Computed values

| formula | space group | system | method | remark | result |
|---|---|---|---|---|---|
| trigonal WMoS2Se2 | P3m1, #156 | neutral S on the W site (S_W), 24 atoms per supercell | optB86b-vdW | doubtful: the moment doesn't fit the electron count, so bands are partly filled on this k-mesh | M_tot per cell 0.542 Bohr magnetons; maximum spin magnetic moment on a single atom 0.080 Bohr magnetons |
| GeCrTe3 | - | sheet | PBE | - | conduction band minimum below the vacuum level 4.59 eV |
| trigonal In3NPAs | P3m1, #156 | (11-20) slab, 7.9 Å thick film | r2SCAN | - | mean distance to the closest neighbouring atom 2.342 angstrom; separation of the film's two opposite outermost atomic planes 7.071 angstrom; smallest interatomic separation 2.080 angstrom |
| monoclinic ZrTa3C4 | P21/m, #11 | - | MACE-MPA-0 (machine-learned potential) | - | lowest optical-branch frequency at the BZ center (negative for an imaginary mode) 97.71 cm^-1 |
| MoN | I4/mmm | (110) surface, 6.0 Å film | PBE | doubtful | electronic density of states near the Fermi level (within about 0.2 eV) 0.280 states/eV per atom |
| TlGaSSe | - | neutral vacancy on the Se sublattice (V_Se) in a sheet, 36-atom cell, chemical potentials of the pure elements | SCAN | doubtful: it includes the strain energy of another functional's geometry | E_form 0.93 eV |
| Sc4In3N7 | C2/m | Pb substituting for In (site 1 of 2), 8.33% Pb | r2SCAN | - | M_tot per cell 1 Bohr magnetons; maximum spin magnetic moment on a single atom 0.149 Bohr magnetons |
| TaW3S8 | P-6m2 | - | LDA | - | electronic density of states near the Fermi level (within about 0.4 eV) 0.175 states/eV per atom |
| wurtzite GaN | P63mc | neutral Ga interstitial, under +0.75% of biaxial strain in the (0001) plane, 36-atom cell, N-rich | PET-OMat-S (machine-learned potential) | - | E_form 8.79 eV |
| monoclinic CoNiI4 | C2/m, #12 | 2D sheet, N = 2 layers | rev-vdW-DF2 | - | total magnetic moment per atom 0.48 Bohr magnetons per atom |
| L10 CoNi | P4/mmm | (110) surface, 3.4 Å film | PBEsol | - | mean distance to the closest neighbouring atom 2.327 angstrom; separation of the film's two opposite outermost atomic planes 1.609 angstrom; smallest interatomic separation 2.301 angstrom |
| orthorhombic Ta3Nb | Cmmm, #65 | (010) slab, 7.1 Å thick film | PBE | - | surface energy γ 2.31 J/m² |
| Ni2Cu3 | C2/m | (001) surface, 10.6 Å film | PBEsol | - | mean distance to the closest neighbouring atom 2.416 angstrom; separation of the film's two opposite outermost atomic planes 9.320 angstrom; smallest interatomic separation 2.387 angstrom |
| tetragonal Cu2GaBSe4 | I-4, #82 | - | LDA | - | length of lattice vector a 5.337 angstrom; c-axis lattice parameter 10.38 angstrom |
| orthorhombic Mn4Pt5Ni7 | Cmm2, #35 | - | PBE | - | electronic density of states near the Fermi level (within about 0.4 eV) 0.920 states/eV per atom; spin polarisation in the vicinity of the Fermi level 13.77 %; maximum spin magnetic moment on a single atom 3.336 Bohr magnetons |
| orthorhombic Nb2O5 (niobium(V) oxide) | Pbam, #55 | O-site H (H_O) (site 3 of 3), 1/20 substitution | PBEsol | - | length of lattice vector a 5.702 angstrom; lattice parameter b 11.87 angstrom; c-axis lattice parameter 3.547 angstrom; average distance from the dopant site to its 2 nearest neighbors 2.001 angstrom; ΔV_atom/V_atom -0.250 % |